Simulation summary

When In6AlAs7 [I-4m2] is calculated with r²SCAN, the CBM effective mass is 0.03 mₑ.
When Zr3Sn [Pmmn, no. 59] is calculated with optB86b-vdW, the calculated bandgap energy is 0.00 eV. Experimentally, Zr3Sn (A15, Pm-3n) has a band gap of 0 eV (a metal, no gap).
We ran r²SCAN on AgPb2Br5 [C2/c] (at 0.5 GPa) and found that its longest Pb bond length in the first coordination shell is 3.518 Å and its dilatation ΔV/V is -1.562 %.
When MgCd2HgTe4 [Pm, no. 6] is calculated with PBEsol (remark: without LO-TO splitting), the top zone-centre optical mode is 249 1/cm.
We ran r2SCAN+SOC on La2Rh2Sb [Immm, no. 71] and found that its near-Fermi-level density of states (DOS, window half-width ≈ 0.2 eV) is 0.475 states/eV per atom.
We ran r²SCAN on Cs3RbTl2In2Te4 [Pm, no. 6] and found that its mean interatomic distance between cesium and its 6 nearest neighbouring atoms is 3.845 Å and its mean interatomic distance between rubidium and its 6 nearest neighbouring atoms is 3.711 Å.
We ran SOGGA on Sr2IrH5 [I4mm, no. 107] (remark: without LO-TO splitting) and found that its top zone-centre optical mode is 1949 1/cm.
We ran BLYP on BaPtZn [P-6m2, no. 187] and found that its Debye temperature (elastic) is 183.5 K.
We ran r²SCAN on Ca2MgBiAs [Cmc21, no. 36] (remark: without LO-TO splitting) and found that its top zone-centre optical mode is 283 1/cm.
When BaSbAs [Amm2] (at 3 GPa) is calculated with PBEsol (remark: doubtful), the near-Fermi-level density of states (DOS, window half-width ≈ 0.2 eV) is 0.299 states/eV per atom.
When ErFe2Si2 [I4/mmm, no. 139] (+2% biaxial strain in the (001) plane) is calculated with PBEsol, the volume per atom is 14.6 A^3/atom.
When ZrRhBi [F-43m] is calculated with MS0, the directional harmonic mean hole mass ⟨1/m_h*⟩⁻¹ is 0.347 mₑ.
We ran rVV10 on VN2S6 [R3, no. 146] and found that its volume per atom is 17.9 A^3/atom.
When Ga2Al3P3As2 [Imm2, no. 44] (at 1 GPa) is calculated with HSE06, the calculated min. direct gap is 2.230 eV.
We ran PBEsol on Cu10InSn [C2/m, no. 12] (-2.4% biaxial strain in the (010) plane) and found that its wavenumber of the lowest-lying optical phonon at the Brillouin zone centre (negative if imaginary) is 37.21 1/cm.
When GeBi4STe6 [P-3m1] is calculated with rVV10, the volume per atom is 33.4 A^3/atom.
We ran TASK on LiRhS2 [P-3m1] and found that its directional harmonic mean hole mass ⟨1/m_h*⟩⁻¹ is 1.125 mₑ.
When Y4Fe4BC3 [I4mm, no. 107] is calculated with PET-OMat-S (machine-learned potential), the volume per atom is 15.2 A^3/atom.
We ran WC on SrInN [P4/nmm, no. 129] and found that its enthalpy of formation is -0.73 eV atom⁻¹.
We ran PBEsol+SOC on A15 Ta3Au [Pm-3n] (+1% uniaxial strain along [001], other dimensions held) and found that its near-Fermi-level density of states (DOS, window half-width ≈ 0.2 eV) is 1.366 states/eV per atom.
When Ag2CdGeSeTe3 [Cm, no. 8] (+1% uniaxial strain along [100]) is calculated with PBEsol, the wavenumber of the lowest-lying optical phonon at the Brillouin zone centre (negative if imaginary) is 26.87 1/cm.
When Mg2AuAg [Fm-3m] (started as I4/mmm) is calculated with r²SCAN, the volume per atom is 17.6 A^3/atom.
When Ni5Al [Cmmm, no. 65] is calculated with r²SCAN, the wavenumber of the lowest-lying optical phonon at the Brillouin zone centre (negative if imaginary) is 190.0 1/cm.
When KLuTe2 [R-3m, no. 166] is calculated with r²SCAN (remark: without LO-TO splitting), the top zone-centre optical mode is 148 1/cm.
We ran SevenNet-l3i5 (machine-learned potential) on W2CrSi2C5 [P3m1] and found that its wavenumber of the lowest-lying optical phonon at the Brillouin zone centre (negative if imaginary) is 11.22 1/cm.
We ran r²SCAN on B1 scandium monoselenide (-2% biaxial strain in the (001) plane) and found that its wavenumber of the lowest-lying optical phonon at the Brillouin zone centre (negative if imaginary) is 225.5 1/cm.
When AgPbBr3 [Pm] (+2.4% biaxial strain in the (001) plane) is calculated with MACE-MPA-0 (machine-learned potential), the volume per atom is 39.4 A^3/atom.
We ran PBEsol on Ga4Al2N4SbP [Cm, no. 8] (+1.5% biaxial strain in the (100) plane) and found that its wavenumber of the lowest-lying optical phonon at the Brillouin zone centre (negative if imaginary) is 88.12 1/cm.
When CsLi2LaI6 [R3, no. 146] is calculated with PET-OMAD-S (machine-learned potential), the volume per atom is 37.8 A^3/atom.
When W3N [P6322, no. 182] is calculated with MS-B86bl, the volume per atom is 13.2 A^3/atom.
When Ti2V3C4 [C2/m, no. 12] is calculated with PET-OMAD-S (machine-learned potential), the wavenumber of the lowest-lying optical phonon at the Brillouin zone centre (negative if imaginary) is 201.7 1/cm.
We ran optB86b-vdW on Heusler MnPd2Ge and found that its net spin moment is 1.02 μ_B/atom. When MnPd2Ge (Fm-3m) is measured, the saturation moment per atom is 0.8 μB.